Computed values

crystal; space group; observed; method; result
copper mercury tin telluride Cu2HgSnTe4; Pna21, #33; -; r2SCAN+rVV10; formation energy -0.13 eV/atom
praseodymium nickel silicide PrNi9Si2; I41/amd, #141; -; r2SCAN meta-GGA; "shear modulus 84 GPa; Young's modulus 220 GPa"
germanium monosulfide; P21/m, #11; GeS (amorphous): density 3.31 g/cm³ (red-brown form, specific gravity); r2SCAN+D4; "density 4.05 g/cm³; energy above competing phases 35 meV/atom"
niobium vanadium oxide Nb5V7O30; P2, #3; -; HSE06 hybrid DFT; calculated band gap 2.94 eV